Simulation summary

wurtzite aluminum nitride, nearest-neighbor C_N–Sc_Al pair, in its lowest form at each charge | HSE06 (remark: the pair may not be bound; not checked against measurements) | formation energy relative to the unstrained crystal at -1.5% hydrostatic volume strain, charge -1, Fermi energy at the valence band edge 217 meV | formation energy relative to the unstrained crystal at +1.5% hydrostatic volume strain, charge -1, Fermi energy at the valence band edge -213 meV | E_form(ε_biax = -2%) − E_form(ε_biax = 0), (001) plane, q = -1, EF = EV 800 meV | E_form(ε_biax = +2%) − E_form(ε_biax = 0), (001) plane, q = -1, EF = EV -810 meV | E_form(ε = -1%) − E_form(ε = 0), uniaxial σ ∥ [100], q = -1, EF = EV, lowest-energy orientation 145 meV | E_form(ε = +1%) − E_form(ε = 0), uniaxial σ ∥ [100], q = -1, EF = EV, lowest-energy orientation -148 meV
bcc tantalum metal, P_Ta | PBEsol (remark: this method missed its lab check) | formation energy relative to the unstrained crystal at -1.5% hydrostatic volume strain -112 meV | formation energy relative to the unstrained crystal at +1.5% hydrostatic volume strain 105 meV | change in defect formation energy at -2% biaxial strain in the (110) plane -209 meV | change in defect formation energy at +2% biaxial strain in the (110) plane 70 meV | change in defect formation energy at -1% strain under uniaxial stress along [100] -29 meV | change in defect formation energy at +1% strain under uniaxial stress along [100] 10 meV
α-quartz SiO2 (P3221), Zr on Si's site next to interstitial H, in its lowest form at each charge | HSE06 (remark: not checked against measurements) | formation energy relative to the unstrained crystal at -1.5% hydrostatic volume strain, charge +1, Fermi energy at the valence band edge 60 meV | formation energy relative to the unstrained crystal at +1.5% hydrostatic volume strain, charge +1, Fermi energy at the valence band edge -55 meV | E_form(ε_biax = -2%) − E_form(ε_biax = 0), (001) plane, q = +1, EF = EV 137 meV | E_form(ε_biax = +2%) − E_form(ε_biax = 0), (001) plane, q = +1, EF = EV -128 meV | E_form(ε = -1%) − E_form(ε = 0), uniaxial σ ∥ [100], q = +1, EF = EV, lowest-energy orientation -18 meV | E_form(ε = +1%) − E_form(ε = 0), uniaxial σ ∥ [100], q = +1, EF = EV, lowest-energy orientation -61 meV
sapphire (aluminum oxide), nearest-neighbor C_Al–Ga_Al pair, in its lowest form at each charge | HSE06 (remark: the supercell may bias an open shell's anisotropy; not checked against measurements) | formation energy relative to the unstrained crystal at -1.5% hydrostatic volume strain, charge +3, Fermi energy at the valence band edge 210 meV | formation energy relative to the unstrained crystal at +1.5% hydrostatic volume strain, charge +3, Fermi energy at the valence band edge -217 meV | E_form(ε_biax = -2%) − E_form(ε_biax = 0), (001) plane, q = +3, EF = EV 392 meV | E_form(ε_biax = +2%) − E_form(ε_biax = 0), (001) plane, q = +3, EF = EV 132 meV | E_form(ε = -1%) − E_form(ε = 0), uniaxial σ ∥ [100], q = +3, EF = EV, lowest-energy orientation 67 meV | E_form(ε = +1%) − E_form(ε = 0), uniaxial σ ∥ [100], q = +3, EF = EV, lowest-energy orientation 25 meV
monoclinic hafnia, nearest-neighbor La_Hf–S_O pair, in its lowest form at each charge | HSE06 (remark: not checked against measurements) | formation energy relative to the unstrained crystal at -1.5% hydrostatic volume strain, charge -1, Fermi energy at the valence band edge 317 meV | formation energy relative to the unstrained crystal at +1.5% hydrostatic volume strain, charge -1, Fermi energy at the valence band edge -330 meV | E_form(ε_biax = -2%) − E_form(ε_biax = 0), (001) plane, q = -1, EF = EV 1170 meV | E_form(ε_biax = +2%) − E_form(ε_biax = 0), (001) plane, q = -1, EF = EV -1040 meV | formation energy change ΔE_form at the VBM for defect charge -1 (uniaxial stress ∥ [100], -1% strain) 109 meV | formation energy change ΔE_form at the VBM for defect charge -1 (uniaxial stress ∥ [100], +1% strain) -124 meV
zinc-blende gallium(III) arsenide, nearest-neighbor Be_Ga–Se_As pair, in its lowest form at each charge | HSE06 | ΔEf (q = 0) at a hydrostatic volume change ΔV/V0 = -1.5% -75 meV | ΔEf (q = 0) at a hydrostatic volume change ΔV/V0 = +1.5% 71 meV | ΔEf at -2% biaxial strain in the (001) plane, lowest-energy defect orientation, q = 0 -121 meV | ΔEf at +2% biaxial strain in the (001) plane, lowest-energy defect orientation, q = 0 103 meV | formation energy at -1% strain under [110] uniaxial stress relative to the unstrained crystal, charge state 0, energetically most favourable orientation -29 meV | formation energy at +1% strain under [110] uniaxial stress relative to the unstrained crystal, charge state 0, energetically most favourable orientation 26 meV
wurtzite zinc(II) oxide (#186), Ir_Zn, in its lowest form at each charge | HSE06 (remark: not checked against measurements) | formation energy relative to the unstrained crystal at -1.5% hydrostatic volume strain, charge +2, Fermi energy at the valence band edge 154 meV | formation energy relative to the unstrained crystal at +1.5% hydrostatic volume strain, charge +2, Fermi energy at the valence band edge -154 meV | E_form(ε_biax = -2%) − E_form(ε_biax = 0), (001) plane, q = +2, EF = EV 360 meV | E_form(ε_biax = +2%) − E_form(ε_biax = 0), (001) plane, q = +2, EF = EV -380 meV | E_form(ε = -1%) − E_form(ε = 0), uniaxial σ ∥ [100], q = +2, EF = EV, lowest-energy orientation 44 meV | E_form(ε = +1%) − E_form(ε = 0), uniaxial σ ∥ [100], q = +2, EF = EV, lowest-energy orientation -46 meV
hexagonal lanthana (#164), nearest-neighbor F_O–Sr_La pair, in its lowest form at each charge | HSE06 (remark: not checked against measurements) | ΔEf (q = 0) at a hydrostatic volume change ΔV/V0 = -1.5% 38 meV | ΔEf (q = 0) at a hydrostatic volume change ΔV/V0 = +1.5% -46 meV | change in defect formation energy at -2% biaxial strain in the (001) plane for charge state 0 125 meV | change in defect formation energy at +2% biaxial strain in the (001) plane for charge state 0 -154 meV | formation energy at -1% strain under [100] uniaxial stress relative to the unstrained crystal, charge state 0, energetically most favourable orientation 8 meV | formation energy at +1% strain under [100] uniaxial stress relative to the unstrained crystal, charge state 0, energetically most favourable orientation -21 meV
diamond cubic silicon (#227), nearest-neighbor Bi_Si–Zn_Si pair, in its lowest form at each charge | HSE06 | ΔEf (q = 0) at a hydrostatic volume change ΔV/V0 = -1.5% 158 meV | ΔEf (q = 0) at a hydrostatic volume change ΔV/V0 = +1.5% -156 meV | ΔEf at -2% biaxial strain in the (001) plane, lowest-energy defect orientation, q = 0 184 meV | ΔEf at +2% biaxial strain in the (001) plane, lowest-energy defect orientation, q = 0 -329 meV | formation energy at -1% strain under [110] uniaxial stress relative to the unstrained crystal, charge state 0, energetically most favourable orientation 23 meV | formation energy at +1% strain under [110] uniaxial stress relative to the unstrained crystal, charge state 0, energetically most favourable orientation -96 meV
zinc-blende gallium antimonide (#216), Mn_Ga, in its lowest form at each charge | HSE06 (remark: not checked against measurements) | formation energy relative to the unstrained crystal at -1.5% hydrostatic volume strain, charge -1, Fermi energy at the valence band edge 26 meV | formation energy relative to the unstrained crystal at +1.5% hydrostatic volume strain, charge -1, Fermi energy at the valence band edge -26 meV | E_form(ε_biax = -2%) − E_form(ε_biax = 0), (001) plane, q = -1, EF = EV -52 meV | E_form(ε_biax = +2%) − E_form(ε_biax = 0), (001) plane, q = -1, EF = EV -190 meV | formation energy change ΔE_form at the VBM for defect charge -1 (uniaxial stress ∥ [110], -1% strain) -52 meV | formation energy change ΔE_form at the VBM for defect charge -1 (uniaxial stress ∥ [110], +1% strain) -45 meV
monoclinic zirconium dioxide (#14), nearest-neighbor Cl_O–Y_Zr pair, in its lowest form at each charge | HSE06 (remark: not checked against measurements) | ΔEf (q = 0) at a hydrostatic volume change ΔV/V0 = -1.5% 166 meV | ΔEf (q = 0) at a hydrostatic volume change ΔV/V0 = +1.5% -202 meV | change in defect formation energy at -2% biaxial strain in the (001) plane for charge state 0 782 meV | change in defect formation energy at +2% biaxial strain in the (001) plane for charge state 0 -676 meV | ΔE^f (q = 0, σ ∥ [100], ε = -1%) 38 meV | ΔE^f (q = 0, σ ∥ [100], ε = +1%) -50 meV
diamond-cubic Ge (Fd-3m), N on Ge's site next to Si on Ge's site, in its lowest form at each charge | HSE06 | formation energy relative to the unstrained crystal at -1.5% hydrostatic volume strain, charge -1, Fermi energy at the valence band edge -175 meV | formation energy relative to the unstrained crystal at +1.5% hydrostatic volume strain, charge -1, Fermi energy at the valence band edge 162 meV | formation energy shift for q = -1 at EF = EV under -2% in-plane biaxial strain on (001), energetically preferred orientation -476 meV | formation energy shift for q = -1 at EF = EV under +2% in-plane biaxial strain on (001), energetically preferred orientation 32 meV | E_form(ε = -1%) − E_form(ε = 0), uniaxial σ ∥ [110], q = -1, EF = EV, lowest-energy orientation -215 meV | E_form(ε = +1%) − E_form(ε = 0), uniaxial σ ∥ [110], q = -1, EF = EV, lowest-energy orientation -59 meV